Calculated properties

According to r2SCAN, MgZn3S2Te2 (space group C2, monoclinic) has a low-frequency dielectric constant of 9.3.